Simulation summary

LAK on r2SCAN geometries predicts that an O atom (bonded to 2 In, 1 Ga and 1 Zn; 3.63 Å from the defect) at interstitial H (charge +1; as a hydroxyl; nearest metals Zn at 2.5 Å, Ga at 2.5 Å, In at 2.6 Å, In at 3.4 Å and In at 3.4 Å) in amorphous InGaZnO4 (remark: such values missed their lab check; a learned potential made the glass) has a ¹⁷O quadrupolar coupling constant C_Q of 2.82 MHz.